With LDA, we obtain for Lu-doped wurtzite GaN with Lu on 33.3% of cation sites ((0001) thin film, +3% epitaxial strain, one Ga32Lu16N48 SQS supercell, lowest unconstrained path found for ferroelectric switching of 48 f.u.) (remark: not checked against measurements) a polarization reversal barrier of 62.9 meV per formula unit.
With RPBE//rev-vdW-DF2, we obtain for PH2 adsorbed on Co/Si-terminated CoSi2(110) (remark: the same calculation in rev-vdW-DF2 missed its lab check) a formation energy referenced to gas-phase PH3 and H2 of -0.73 eV.
With r2SCAN+rVV10, we obtain for an N atom (in C6H18N3Si; bonded to 2 C and Si, and to Pd of the surface; one of 2 alike) of reacted SiH(NMe2)3 (split into C6H18N3Si (on Pd) and H (on Pd)) on Pd(111) (clean surface) (adsorbed at a surface density of 0.95 × 10¹⁴ per cm²) (remark: other products may be lower) a min. N-C bond distance of 1.47 Å, a largest bonded N–C distance of 1.48 Å, a bond distance R(N–Si) of 1.82 Å, an adsorbate–surface N–Pd bond length of 2.20 Å and a vertical distance above the highest heavy atom of the adsorbate-free surface of 2.3 Å.
With r2SCAN+rVV10//rev-vdW-DF2, we obtain for the reaction Nb(CH3)* → Nb* + CH3* on Si-terminated NbSi2(10-12) precovered with 9.8 Si per nm² (periodic surface cell of 1.53 square nanometres) (remark: the same calculation in rev-vdW-DF2 missed its lab check on clean surfaces' barriers; the surface itself rearranges; the clean surface's value is doubtful) a coverage-induced shift of the transition-state energy from its clean-surface value, both relative to the gas phase of -0.83 eV.
With r2SCAN, we obtain for an O atom (bonded to 3 In and 1 Ga; 3.27 Å from the defect) at an O vacancy (charge 0; the missing O was bonded to 4 In; nearest metals In at 1.6 Å, In at 2.2 Å, In at 2.2 Å, In at 2.6 Å and In at 3.6 Å) in amorphous In-Ga oxide (In:Ga = 2:1) (remark: such values missed their lab check; a learned potential made the glass; the sign means little, as η is near 1) an oxygen-17 quadrupolar coupling C_Q of 0.83 MHz and a quadrupole asymmetry parameter η of 0.99.
With r2SCAN+rVV10 with HSE06 band edges, we obtain for a Mg interstitial (Mg_i) in Ge4S3Se (No. 2) (atomically ordered alloy) (remark: a lower state may be missing; the guest may have taken a host atom's site) a transition level (+2/0) above E_v of 0.71 eV and a transition level (+2/0) below E_c of 0.91 eV.
With rev-vdW-DF2//r2SCAN+rVV10, we obtain for the reaction OH(surface) + 1/2 Br2(g) → Br(surface) + 1/2 O2(g) + 1/2 H2(g) on GaN(0001), with OH on three in four of the top Ga atoms and H2O on the rest, after replacing 8.6 OH per nm² by Br (1.05 nm² cell) (remark: not checked against measurements; a rebuilt layer, which a real surface needn't reach; the polar slab has an unscreened field; the starting surface has a lower form) an integral reaction energy at this coverage, averaged from zero coverage of 1.66 eV.
Calculations on a surface O atom (bonded to 2 Hf; 0.2 Å below the adsorbate-free surface's top heavy atom) beside intact adsorbed Hf(NMe2)4 on HfO2(001) (monoclinic, clean surface) (adsorbed at a surface density of 0.95 × 10¹⁴ per cm²) with PBEsol ΔSCF on r2SCAN+rVV10 geometries (remark: its lab check passed, but had no case like this; the surface is metastable, as it has a lower form; partly dissociated, with a bond stretched by over 18%; includes a rearrangement of the slab) yield an O 1s core-level binding energy (CLBE, from the surface's pre-adsorption vacuum level, aligned to one measured peak) of 535.18 eV and an O 1s relative binding energy (substrate line set to zero) of -1.01 eV.